{"compound": "β-Si3N4", "system": "As_N center, 6h N site, charge -2, As relaxed off-centre, no free-carrier scattering, 1×10²⁰ cm⁻³, direction-averaged", "method": "HSE06 (partly with r2SCAN force constants) + T-matrix and Boltzmann transport", "remark": "the same calculation in r2SCAN missed its lab check on dopants that give free carriers; the defect's scattering is probably a little low; may not be converged in the phonon mesh; this method makes the pure crystal's conductivity far too high", "lattice thermal conductivity κL at 200 K [W/mK]": 87.0, "lattice thermal conductivity κL at 400 K [W/mK]": 50.6, "lattice thermal conductivity κL at 600 K [W/mK]": 38.3}
{"compound": "zinc-blende GaAs", "space_group": "F-43m", "system": "interstitial Co, charge +1, 2 unpaired electrons, no free-carrier scattering, 1e20 defects/cm³", "method": "r2SCAN + T-matrix and Boltzmann transport", "remark": "this method missed its lab check on dopants that give free carriers; the defect's scattering is probably a little low; leaves out scattering by the defect's spin or reorientation", "lattice thermal conductivity κL at 200 K [W/mK]": 45.1, "lattice thermal conductivity κL at 400 K [W/mK]": 23.9, "lattice thermal conductivity κL at 600 K [W/mK]": 16.0}
{"compound": "ZnTe", "space_group": "F-43m", "system": "Sn on Te's site, charge -2, no free-carrier scattering, 1e20 defects/cm³", "method": "HSE06 (partly with r2SCAN force constants) + T-matrix and Boltzmann transport", "remark": "the same calculation in r2SCAN missed its lab check on dopants that give free carriers; the defect's scattering is probably a little low; the change in the bonds probably reaches beyond the atoms calculated", "lattice thermal conductivity κL at 200 K [W/mK]": 18.9, "lattice thermal conductivity κL at 400 K [W/mK]": 9.93, "lattice thermal conductivity κL at 600 K [W/mK]": 6.42}
{"compound": "wurtzite ZnO", "space_group": "P63mc, no. 186", "system": "Mn_Zn center, defect conc. 1E20/cm3, q = +1, 4 unpaired e⁻, directional avg., excl. free-carrier scattering", "method": "PBEsol (partly with r2SCAN force constants) + T-matrix and Boltzmann transport", "remark": "the same calculation in r2SCAN missed its lab check on dopants that give free carriers; the defect's scattering is probably a little low; leaves out scattering by the defect's spin or reorientation; from a small supercell, whose images affect the defect strongly; sensitive to a small gap between the defect's levels", "lattice thermal conductivity κL at 200 K [W/mK]": 52.9, "lattice thermal conductivity κL at 400 K [W/mK]": 25.8, "lattice thermal conductivity κL at 600 K [W/mK]": 16.4}
{"compound": "zinc-blende BP", "space_group": "F-43m", "system": "Cr on B's site, charge -1, no free-carrier scattering, 1e20 defects/cm³", "method": "PBEsol (partly with r2SCAN force constants) + T-matrix and Boltzmann transport", "remark": "the same calculation in r2SCAN missed its lab check on dopants that give free carriers; from a small supercell, whose images affect the defect strongly", "lattice thermal conductivity κL at 200 K [W/mK]": 270, "lattice thermal conductivity κL at 400 K [W/mK]": 125, "lattice thermal conductivity κL at 600 K [W/mK]": 88.1}
{"compound": "zinc blende InP", "system": "Pt_i center, neutral charge state, defect density 1×10²⁰ cm⁻³", "method": "HSE06 (partly with r2SCAN force constants) + T-matrix and Boltzmann transport", "remark": "the same calculation in r2SCAN missed its lab check; from a small supercell, whose images affect the defect strongly; rough, as an atom is too loosely held to be harmonic", "lattice thermal conductivity κL at 200 K [W/mK]": 16.4, "lattice thermal conductivity κL at 400 K [W/mK]": 11.1, "lattice thermal conductivity κL at 600 K [W/mK]": 8.54}
{"compound": "wurtzite AlN", "space_group": "P63mc, no. 186", "system": "Ni_Al center, defect conc. 1E20/cm3, q = -1, 2 unpaired e⁻, directional avg., excl. free-carrier scattering", "method": "r2SCAN + T-matrix and Boltzmann transport", "remark": "this method missed its lab check on dopants that give free carriers; the defect's scattering is probably a little low; leaves out scattering by the defect's spin or reorientation", "lattice thermal conductivity κL at 200 K [W/mK]": 185, "lattice thermal conductivity κL at 400 K [W/mK]": 106, "lattice thermal conductivity κL at 600 K [W/mK]": 76.5}
{"compound": "3C-SiC", "space_group": "F-43m, no. 216", "system": "Ti_C center, spin-1/2 defects of charge +1 at 1×10²⁰ cm⁻³, off-site Ti in a vacancy-interstitial-type geometry, free-carrier scattering omitted", "method": "HSE06 (partly with r2SCAN force constants) + T-matrix and Boltzmann transport", "remark": "the same calculation in r2SCAN missed its lab check on dopants that give free carriers; the defect's scattering is probably a little low; leaves out scattering by the defect's spin or reorientation; may not be converged in the phonon mesh; from a small supercell, whose images affect the defect strongly", "lattice thermal conductivity κL at 200 K [W/mK]": 275, "lattice thermal conductivity κL at 400 K [W/mK]": 151, "lattice thermal conductivity κL at 600 K [W/mK]": 110}
{"compound": "zinc blende GaSb", "system": "Cu_i center, N_defect = 1e20 cm^-3, charge state +1, free-carrier scattering omitted", "method": "PBEsol (partly with r2SCAN force constants) + T-matrix and Boltzmann transport", "remark": "the same calculation in r2SCAN missed its lab check on dopants that give free carriers; the defect's scattering is probably a little low; the host's gap nearly or wholly closes in this functional", "lattice thermal conductivity κL at 200 K [W/mK]": 26.8, "lattice thermal conductivity κL at 400 K [W/mK]": 14.3, "lattice thermal conductivity κL at 600 K [W/mK]": 9.41}
{"compound": "bixbyite In2O3", "system": "Si_O center, q = +4, Si relaxed off-site to a vacancy–interstitial-like geometry, no electron–phonon scattering, defect density 1e20 cm⁻³", "method": "PBEsol (partly with r2SCAN force constants) + T-matrix and Boltzmann transport", "remark": "the same calculation in r2SCAN missed its lab check on dopants that give free carriers; the defect's scattering is probably a little low", "lattice thermal conductivity κL at 200 K [W/mK]": 7.81, "lattice thermal conductivity κL at 400 K [W/mK]": 4.94, "lattice thermal conductivity κL at 600 K [W/mK]": 3.84}
{"compound": "ZnInGaO4", "space_group": "R3m, no. 160", "system": "As_O center, direction-averaged, 1×10²⁰ cm⁻³ neutral defects on Ga1Zn3-coordinated oxygen sites of the ordered structure, 1 unpaired spin each", "method": "PBEsol (partly with r2SCAN force constants) + T-matrix and Boltzmann transport", "remark": "the same calculation in r2SCAN missed its lab check; leaves out scattering by the defect's spin or reorientation; the real, disordered material conducts heat much less well", "lattice thermal conductivity κL at 200 K [W/mK]": 19.3, "lattice thermal conductivity κL at 400 K [W/mK]": 10.2, "lattice thermal conductivity κL at 600 K [W/mK]": 7.21}
{"compound": "beta-Ga2O3", "space_group": "C2/m, no. 12", "system": "Fe_Ga center, octahedrally coordinated Ga site, +1 charge state, spin with 2 unpaired electrons, without carrier scattering, 1e20 cm⁻³ defects, averaged over crystal directions", "method": "HSE06 (partly with r2SCAN force constants) + T-matrix and Boltzmann transport", "remark": "the same calculation in r2SCAN missed its lab check on dopants that give free carriers; the defect's scattering is probably a little low; leaves out scattering by the defect's spin or reorientation; the change in the bonds probably reaches beyond the atoms calculated", "lattice thermal conductivity κL at 200 K [W/mK]": 25.3, "lattice thermal conductivity κL at 400 K [W/mK]": 11.2, "lattice thermal conductivity κL at 600 K [W/mK]": 7.36}